Computed values

Ta2VSi3C6 (P3m1) was studied in GGA-PBE, where its unit-cell parameter a equals 3.200 angstrom and its lattice parameter c equals 16.17 angstrom.
Within GGA-PBEsol, the ordered Mg0.75Zn0.25O(110) surface (P4/mmm, #123) (6.3 Å thick) is found to have a conduction band minimum below the vacuum level of 2.49 eV.
Mg_Li in LiCr3O8 (Pnnm, #58) (site fraction 1/4) was studied in r²SCAN (remark: not the ground state; doubtful), where its substitution energy E_sub equals -1.45 eV.
Within GGA-PBEsol, FeCo3 (P2/m, #10) is found to have a volume per atom of 10.6 Å³/atom.